Te-I, (0001) biaxial strain, ε = +0.5% / DFT-PBE / lowest q = 0 optical phonon frequency ν_opt (minus sign if imaginary) 82.10 cm^-1
C2 Hf1 Si1 (P3m1), (11-20) biaxial strain, ε = -1.5% / PET-MAD-S 1.6 (machine-learned potential) / mean atomic volume 12.8 A^3/atom